First-principles data

Within PET-MAD-S 1.6 (machine-learned potential), monoclinic Pb2CdHg3Se2Te4 (Cm, #8) is found to have a highest Γ-point phonon frequency of the simulation cell of 174.1 cm-1 and an enthalpy of mixing ΔH_mix from the Cm end members PbCd2SeTe2 and PbHg2SeTe2 of 3.325 meV/atom.
tetragonal SnSiO4 (I41/amd, #141) was studied in MACE-MPA-0+D3(BJ) (machine-learned potential), where its highest Γ-point phonon frequency of the simulation cell equals 968.7 cm-1.
rhombohedral Pb4Sn4S4TeSe3 (R3m, #160) was studied in DFT-PBE, where its highest Γ-point phonon frequency of the simulation cell equals 177.1 cm-1 and its enthalpy of mixing ΔH_mix from the R3m end members PbSnSSe and PbSnSTe equals 6.771 meV/atom.
NaCl-type gallium(III) nitride was studied in DFT-PBEsol, where its highest Γ-point phonon frequency of the simulation cell equals 571.0 cm-1.
ScGaO3 (R-3) was studied in MACE-MPA-0 (machine-learned potential), where its highest Γ-point phonon frequency of the simulation cell equals 630.2 cm-1.
Within MACE-MPA-0 (machine-learned potential), BaPbSr2Sn4O12 (I4/mmm) is found to have a highest Γ-point phonon frequency of the simulation cell of 745.6 cm-1.
monoclinic SnGeSi2O8 (C2, #5) was studied in SevenNet-l3i5+D3(BJ) (machine-learned potential), where its highest Γ-point phonon frequency of the simulation cell equals 1149 cm-1.
Rb2SnClI5 (I4mm) was studied in DFT-r2SCAN, where its highest Γ-point phonon frequency of the simulation cell equals 266.4 cm-1.
cubic KLaHf2O6 (Fm-3m, #225) was studied in DFT-PBE, where its highest Γ-point phonon frequency of the simulation cell equals 852.0 cm-1.
Within DFT-PBE, half-Heusler VCoSn (F-43m, #216) is found to have a highest Γ-point phonon frequency of the simulation cell of 275.4 cm-1.
tetragonal SnPbTe2 (P4/mmm, #123) was studied in DFT-PBEsol, where its highest Γ-point phonon frequency of the simulation cell equals 94.29 cm-1.
Within PET-OMat-S (machine-learned potential), monoclinic La2Pt3AuSn2Si2 (C2, #5) is found to have a highest Γ-point phonon frequency of the simulation cell of 298.0 cm-1.
orthorhombic Hf6ZrMoN4 (Imm2, #44) was studied in SevenNet-0 (machine-learned potential), where its highest Γ-point phonon frequency of the simulation cell equals 532.4 cm-1.
Within DFT-r2SCAN, cubic perovskite strontium hafnate is found to have a highest Γ-point phonon frequency of the simulation cell of 884.8 cm-1.
InGaPAs (Cm) was studied in DFT-PBEsol, where its highest Γ-point phonon frequency of the simulation cell equals 346.9 cm-1.
Within DFT-PBEsol, rhombohedral BST50 (R3m, #160) is found to have a highest Γ-point phonon frequency of the simulation cell of 793.2 cm-1.
Sr2CaPbO (P4/mmm) was studied in PBE+D3(BJ), where its highest Γ-point phonon frequency of the simulation cell equals 274.6 cm-1.
A two-dimensional structure of HfZr2S6 was studied in PW91, where its highest Γ-point phonon frequency of the simulation cell equals 331.1 cm-1.
Within DFT-PBEsol, tetragonal Ba2F2ClI (P4mm, #99) is found to have a highest Γ-point phonon frequency of the simulation cell of 307.6 cm-1.
Within MACE-MPA-0 (machine-learned potential), a two-dimensional structure of Ga3Se2S is found to have a highest Γ-point phonon frequency of the simulation cell of 296.5 cm-1.
cubic Sn3PbSe4 (Pm-3m, #221) was studied in DFT (LDA), where its highest Γ-point phonon frequency of the simulation cell equals 106.8 cm-1 and its enthalpy of mixing ΔH_mix from the Fm-3m end members PbSe and SnSe equals 2.914 meV/atom.
Within DFT-PBE, orthorhombic CdMg3O4 (Amm2, #38) is found to have a highest Γ-point phonon frequency of the simulation cell of 577.3 cm-1.
Within DFT-PBEsol, hexagonal Li2SO (P63mc, #186) is found to have a highest Γ-point phonon frequency of the simulation cell of 654.6 cm-1.
chalcopyrite magnesium silicon arsenide was studied in WC, where its highest Γ-point phonon frequency of the simulation cell equals 393.5 cm-1.